Simulation summary

- Ga$_{2}$InAs$_{3}$ (No. 25): HSE03 calculated largest gap near E$_{F}$ 0.702 eV, calculated HOMO-LUMO gap 0.702 eV
- ordered ZnSe$_{0.75}$Te$_{0.25}$ (No. 38), neutral Zn vacancy (V$_{Zn}$) (next to 3 Se and 1 Te), 32-atom supercell: PBEsol (remark: doubtful: the moment doesn't fit the electron count, so bands are partly filled on this k-mesh) calculated largest gap near E$_{F}$ 0.871 eV, calculated HOMO-LUMO gap 0.000 eV
- Cs$_{2}$Sr$_{2}$AsBi (No. 99), neutral As vacancy (V$_{As}$), 24-atom supercell: evGW0@r²SCAN calculated largest gap near E$_{F}$ 0.872 eV
- Ti$_{2}$Al$_{2}$GeO$_{9}$ (No. 12), neutral interstitial Li atom (Li$_{i}$), 56-atom supercell: r2SCAN (remark: doubtful: the cell isn't fully relaxed) calculated largest gap near E$_{F}$ 2.377 eV, calculated HOMO-LUMO gap 0.377 eV
- ZnFePO5 (P-1), As substituting for P, 1 in 4: HSE06 (remark: doubtful) calculated largest gap near E$_{F}$ 3.414 eV
- ordered In$_{0.875}$Al$_{0.125}$P (No. 42), neutral native P interstitial (P$_{i}$), 32-atom supercell: HSE06 calculated largest gap near E$_{F}$ 1.252 eV, calculated HOMO-LUMO gap 0.000 eV
- cubic hafnium pyrovanadate (No. 205), O-site C (C$_{O}$) (next to 2 V), 1/28 substitution: DD-r²SCANH calculated largest gap near E$_{F}$ 4.080 eV, calculated HOMO-LUMO gap 4.080 eV, total spin moment per cell 2 μB
- TlAcI, neutral I vacancy (V$_{I}$) in a sheet, 24-atom supercell: r2SCAN calculated largest gap near E$_{F}$ 0.256 eV, calculated HOMO-LUMO gap 0.256 eV